First-principles data

GGA-PBEsol gives Zr2NiGe (#11) a lowest Γ-point phonon frequency excluding acoustic modes (imaginary reported as negative) of 93.35 cm^-1.
r²SCAN predicts that CaSnSe2 (#123) (remark: doubtful: the cell and its end members may not have kept one structure) has a mixing enthalpy with respect to Fm-3m SnSe and Fm-3m CaSe of 14.53 meV/atom.
HSE06+D3(BJ) predicts that ordered TaTe0.25Se1.75 (#156) has a volume of 20.8 Å^3/atom.
SG4 predicts that Ba4Cu (#221) (on the lattice of Ba4Pt) (remark: without LO-TO splitting) has a top zone-centre optical mode of 126 cm^-1.
GGA-PBEsol predicts that L10 VIr (P4/mmm) (remark: without LO-TO splitting) has a top zone-centre optical mode of 246 cm^-1.
GGA-PBEsol predicts that W2TiB2 (#127) has an incompressibility of 308 GPa.
GGA-PBEsol predicts that L12 ZrPt3 (Pm-3m) (-0.75% biaxial strain in the (001) plane) has an electronic DOS in a window of about ±0.2 eV centered on the Fermi energy of 0.146 states/eV per atom, a strain energy per atom of 2.170 meV/atom, a ⟨σ_∥⟩ (tension positive) of -2.960 GPa and a ⟨v_F⟩ of 3.900 10⁵ m/s.
MACE-MPA-0 (machine-learned potential) gives Ba2Ca2SiGeS8 (Pm) a lowest Γ-point phonon frequency excluding acoustic modes (imaginary reported as negative) of -60.50 cm^-1.